Relaxed structures from a DFT study of dicobalt hexacarbonyl tert-butylacetylene adsorbed on TiN(111), with a full layer of O in the places of the next N

They can include metastable forms and reference structures, such as a clean host or a free molecule. Learned potentials proposed many of the starting structures, and made any amorphous part.

A slab (C12Co2H10N57O44Ti76), relaxed in r2SCAN+rVV10 with the first 76 atoms held:
201
Lattice="13.0203 0 0 -6.5102 11.2759 0 0 0 33" pbc="T T F"
O 1.713 0.198 5
O 6.853 0.791 5
O 11.992 1.385 5
O 4.112 1.978 5
O 9.251 2.572 5
O 1.371 3.165 5
O 6.51 3.759 5
O -1.371 4.352 5
O 3.769 4.946 5
O 8.909 5.539 5
O 1.028 6.133 5
O 6.168 6.726 5
O -1.713 7.319 5
O 3.426 7.913 5
O -4.454 8.506 5
O 0.685 9.1 5
O 5.825 9.693 5
O -2.056 10.287 5
O 3.084 10.88 5
Ti 3.426 0.396 5.95
Ti 8.566 0.989 5.95
Ti 0.685 1.583 5.95
Ti 5.825 2.176 5.95
Ti 10.964 2.769 5.95
Ti 3.084 3.363 5.95
Ti 8.223 3.957 5.95
Ti 0.343 4.55 5.95
Ti 5.482 5.143 5.95
Ti -2.398 5.737 5.95
Ti 2.741 6.33 5.95
Ti 7.881 6.924 5.95
Ti 0 7.517 5.95
Ti 5.14 8.111 5.95
Ti -2.741 8.704 5.95
Ti 2.398 9.298 5.95
Ti -5.482 9.891 5.95
Ti -0.343 10.485 5.95
Ti 4.797 11.078 5.95
N 0 0 7.17
N 5.14 0.594 7.17
N 10.279 1.187 7.17
N 2.398 1.78 7.17
N 7.538 2.374 7.17
N -0.343 2.967 7.17
N 4.797 3.561 7.17
N 9.937 4.154 7.17
N 2.056 4.748 7.17
N 7.195 5.341 7.17
N -0.685 5.935 7.17
N 4.454 6.528 7.17
N -3.426 7.122 7.17
N 1.713 7.715 7.17
N 6.853 8.309 7.17
N -1.028 8.902 7.17
N 4.112 9.495 7.17
N -3.769 10.089 7.17
N 1.371 10.682 7.17
Ti 1.713 0.198 8.389
Ti 6.853 0.791 8.389
Ti 11.992 1.385 8.389
Ti 4.112 1.978 8.389
Ti 9.251 2.572 8.389
Ti 1.371 3.165 8.389
Ti 6.51 3.759 8.389
Ti -1.371 4.352 8.389
Ti 3.769 4.946 8.389
Ti 8.909 5.539 8.389
Ti 1.028 6.133 8.389
Ti 6.168 6.726 8.389
Ti -1.713 7.319 8.389
Ti 3.426 7.913 8.389
Ti -4.454 8.506 8.389
Ti 0.685 9.1 8.389
Ti 5.825 9.693 8.389
Ti -2.056 10.287 8.389
Ti 3.084 10.88 8.389
N 3.426 0.395 9.608
N 8.566 0.988 9.607
N 0.685 1.581 9.606
N 5.825 2.175 9.607
N 10.964 2.769 9.606
N 3.084 3.361 9.606
N 8.224 3.956 9.607
N 0.342 4.548 9.605
N 5.482 5.142 9.607
N -2.399 5.737 9.606
N 2.742 6.33 9.606
N 7.881 6.924 9.608
N -0.001 7.518 9.605
N 5.14 8.111 9.607
N -2.742 8.703 9.607
N 2.399 9.297 9.607
N -5.482 9.89 9.608
N -0.342 10.484 9.607
N 4.797 11.077 9.608
Ti 0.002 -0.001 10.814
Ti 5.14 0.592 10.81
Ti 10.279 1.187 10.812
Ti 2.397 1.78 10.814
Ti 7.537 2.373 10.811
Ti -0.344 2.964 10.811
Ti 4.796 3.559 10.814
Ti 9.938 4.154 10.814
Ti 2.056 4.747 10.811
Ti 7.196 5.339 10.811
Ti -0.683 5.933 10.81
Ti 4.457 6.527 10.81
Ti -3.426 7.12 10.814
Ti 1.712 7.712 10.811
Ti 6.851 8.308 10.815
Ti -1.03 8.903 10.812
Ti 4.112 9.493 10.815
Ti -3.769 10.087 10.816
Ti 1.372 10.681 10.813
N 1.029 6.132 12.047
N 1.713 0.195 12.057
N 6.853 0.791 12.055
N 11.992 1.383 12.056
N 4.112 1.976 12.056
N 9.251 2.569 12.056
N 1.374 3.16 12.053
N 6.512 3.756 12.055
N -1.374 4.35 12.052
N 3.77 4.941 12.053
N 8.908 5.537 12.055
N 6.167 6.725 12.057
N -1.716 7.319 12.054
N 3.429 7.914 12.056
N -4.453 8.505 12.058
N 0.688 9.1 12.053
N 5.825 9.69 12.059
N -2.056 10.284 12.057
N 3.084 10.879 12.056
Ti 3.43 0.392 13.295
Ti 8.572 0.985 13.301
Ti 0.688 1.578 13.3
Ti 5.83 2.171 13.302
Ti 10.972 2.764 13.301
Ti 3.086 3.361 13.309
Ti 8.228 3.954 13.297
Ti 0.345 4.542 13.267
Ti 5.488 5.141 13.296
Ti -2.391 5.732 13.3
Ti 2.747 6.326 13.279
Ti 7.886 6.919 13.296
Ti 0.002 7.514 13.28
Ti 5.144 8.106 13.314
Ti -2.737 8.7 13.313
Ti 2.4 9.291 13.308
Ti -5.479 9.888 13.301
Ti -0.342 10.48 13.297
Ti 4.802 11.075 13.295
O 0.001 -0.001 14.225
O 5.142 0.591 14.223
O 10.279 1.187 14.224
O 2.398 1.781 14.226
O 7.538 2.371 14.222
O -0.342 2.967 14.225
O 4.798 3.558 14.217
O 9.938 4.152 14.224
O 2.056 4.743 14.219
O 7.195 5.337 14.223
O -0.686 5.932 14.218
O 4.453 6.521 14.224
O -3.425 7.116 14.221
O 1.714 7.712 14.22
O 6.852 8.304 14.224
O -1.024 8.899 14.224
O 4.109 9.493 14.221
O -3.767 10.086 14.225
O 1.369 10.681 14.216
H 0.983 6.05 15.824
H -1.483 4.506 16.629
H 0.684 3.104 16.813
C 1.018 6.108 16.892
O 3.844 3.737 17.14
O -2.204 7.924 17.058
O 4.346 8.029 17.067
O 1.684 9.89 17.143
C 3.614 7.275 17.516
C -1.172 7.723 17.509
C 3.294 4.646 17.564
C 1.191 8.944 17.553
C -1.597 4.405 17.711
C 0.486 3.035 17.886
H 10.838 3.505 17.913
C 0.587 5.49 18
H -0.145 2.161 18.063
H -2.158 5.263 18.083
Co 2.469 6.069 18.162
Co 0.432 7.448 18.153
H 1.432 2.88 18.406
C -0.227 4.296 18.399
C -0.408 4.209 19.912
C 2.74 5.957 19.923
C 0.184 7.654 19.909
H -0.986 3.319 20.17
H -0.942 5.081 20.293
H 0.556 4.147 20.419
O 0.026 7.772 21.034
O 2.896 5.879 21.051

A slab (C12Co2H10N57O44Ti76), relaxed in r2SCAN+rVV10 with the first 76 atoms held:
201
Lattice="13.0203 0 0 -6.5102 11.2759 0 0 0 33" pbc="T T F"
O 1.713 0.198 5
O 6.853 0.791 5
O 11.992 1.385 5
O 4.112 1.978 5
O 9.251 2.572 5
O 1.371 3.165 5
O 6.51 3.759 5
O -1.371 4.352 5
O 3.769 4.946 5
O 8.909 5.539 5
O 1.028 6.133 5
O 6.168 6.726 5
O -1.713 7.319 5
O 3.426 7.913 5
O -4.454 8.506 5
O 0.685 9.1 5
O 5.825 9.693 5
O -2.056 10.287 5
O 3.084 10.88 5
Ti 3.426 0.396 5.95
Ti 8.566 0.989 5.95
Ti 0.685 1.583 5.95
Ti 5.825 2.176 5.95
Ti 10.964 2.769 5.95
Ti 3.084 3.363 5.95
Ti 8.223 3.957 5.95
Ti 0.343 4.55 5.95
Ti 5.482 5.143 5.95
Ti -2.398 5.737 5.95
Ti 2.741 6.33 5.95
Ti 7.881 6.924 5.95
Ti 0 7.517 5.95
Ti 5.14 8.111 5.95
Ti -2.741 8.704 5.95
Ti 2.398 9.298 5.95
Ti -5.482 9.891 5.95
Ti -0.343 10.485 5.95
Ti 4.797 11.078 5.95
N 0 0 7.17
N 5.14 0.594 7.17
N 10.279 1.187 7.17
N 2.398 1.78 7.17
N 7.538 2.374 7.17
N -0.343 2.967 7.17
N 4.797 3.561 7.17
N 9.937 4.154 7.17
N 2.056 4.748 7.17
N 7.195 5.341 7.17
N -0.685 5.935 7.17
N 4.454 6.528 7.17
N -3.426 7.122 7.17
N 1.713 7.715 7.17
N 6.853 8.309 7.17
N -1.028 8.902 7.17
N 4.112 9.495 7.17
N -3.769 10.089 7.17
N 1.371 10.682 7.17
Ti 1.713 0.198 8.389
Ti 6.853 0.791 8.389
Ti 11.992 1.385 8.389
Ti 4.112 1.978 8.389
Ti 9.251 2.572 8.389
Ti 1.371 3.165 8.389
Ti 6.51 3.759 8.389
Ti -1.371 4.352 8.389
Ti 3.769 4.946 8.389
Ti 8.909 5.539 8.389
Ti 1.028 6.133 8.389
Ti 6.168 6.726 8.389
Ti -1.713 7.319 8.389
Ti 3.426 7.913 8.389
Ti -4.454 8.506 8.389
Ti 0.685 9.1 8.389
Ti 5.825 9.693 8.389
Ti -2.056 10.287 8.389
Ti 3.084 10.88 8.389
N 3.427 0.394 9.608
N 8.566 0.988 9.607
N 0.686 1.581 9.606
N 5.825 2.175 9.607
N 10.964 2.769 9.606
N 3.084 3.361 9.606
N 8.224 3.956 9.607
N 0.343 4.548 9.605
N 5.482 5.142 9.606
N -2.399 5.736 9.606
N 2.743 6.33 9.605
N 7.88 6.923 9.608
N -0.001 7.518 9.605
N 5.14 8.11 9.606
N -2.741 8.704 9.607
N 2.399 9.297 9.606
N -5.482 9.89 9.607
N -0.343 10.485 9.607
N 4.798 11.078 9.608
Ti 0.003 -0.001 10.813
Ti 5.141 0.592 10.813
Ti 10.279 1.186 10.812
Ti 2.398 1.779 10.815
Ti 7.537 2.373 10.812
Ti -0.344 2.964 10.812
Ti 4.796 3.559 10.815
Ti 9.937 4.152 10.814
Ti 2.056 4.747 10.81
Ti 7.195 5.338 10.811
Ti -0.683 5.933 10.808
Ti 4.457 6.527 10.812
Ti -3.426 7.121 10.813
Ti 1.713 7.712 10.808
Ti 6.851 8.308 10.814
Ti -1.029 8.903 10.813
Ti 4.113 9.494 10.813
Ti -3.77 10.086 10.815
Ti 1.371 10.681 10.814
N 1.029 6.131 12.046
N 1.713 0.196 12.057
N 6.852 0.788 12.058
N 11.992 1.384 12.057
N 4.112 1.976 12.057
N 9.253 2.569 12.057
N 1.373 3.16 12.052
N 6.511 3.756 12.056
N -1.373 4.348 12.052
N 3.771 4.941 12.052
N 8.908 5.537 12.054
N 6.167 6.725 12.057
N -1.717 7.318 12.053
N 3.43 7.914 12.053
N -4.452 8.505 12.058
N 0.686 9.102 12.053
N 5.825 9.69 12.058
N -2.054 10.283 12.06
N 3.085 10.88 12.055
Ti 3.429 0.393 13.295
Ti 8.57 0.986 13.297
Ti 0.69 1.577 13.301
Ti 5.828 2.173 13.299
Ti 10.971 2.764 13.312
Ti 3.087 3.361 13.301
Ti 8.226 3.953 13.3
Ti 0.346 4.543 13.273
Ti 5.487 5.14 13.298
Ti -2.39 5.733 13.297
Ti 2.747 6.325 13.274
Ti 7.885 6.919 13.295
Ti 0.004 7.513 13.274
Ti 5.143 8.105 13.314
Ti -2.738 8.701 13.315
Ti 2.4 9.29 13.297
Ti -5.479 9.888 13.299
Ti -0.341 10.482 13.313
Ti 4.801 11.074 13.295
O 5.141 0.591 14.225
O 10.28 1.185 14.224
O 2.398 1.781 14.227
O 7.539 2.372 14.223
O -0.34 2.967 14.223
O 4.795 3.559 14.226
O 9.936 4.154 14.219
O 2.055 4.746 14.22
O 7.195 5.337 14.224
O -0.686 5.931 14.215
O 4.452 6.523 14.223
O -3.425 7.114 14.221
O 1.715 7.712 14.215
O 6.851 8.305 14.224
O -1.024 8.895 14.222
O 4.109 9.494 14.221
O -3.768 10.085 14.224
O 1.375 10.678 14.221
O -6.51 11.275 14.224
H 0.994 6.161 15.829
H 1.497 3.308 16.728
H 3.585 4.834 16.788
C 0.933 6.235 16.896
O -2.433 8.105 17.04
O -1.845 3.808 17.082
O 4.09 8.123 17.079
O 0.189 10.012 17.066
C -1.323 4.726 17.522
C -1.698 7.353 17.487
C 3.059 7.909 17.526
C 0.679 9.079 17.508
C 1.598 3.202 17.811
C 3.614 4.678 17.87
H 2.25 2.35 18.014
C 1.358 5.639 18.017
H 4.222 3.793 18.073
Co -0.54 6.164 18.141
H 0.616 2.984 18.232
Co 1.452 7.606 18.151
H 4.101 5.537 18.332
C 2.2 4.472 18.435
C -0.837 6.046 19.897
C 1.662 7.837 19.908
C 2.262 4.326 19.953
H 2.884 3.47 20.224
H 1.267 4.167 20.372
H 2.691 5.217 20.415
O -1.01 5.968 21.023
O 1.796 7.968 21.035
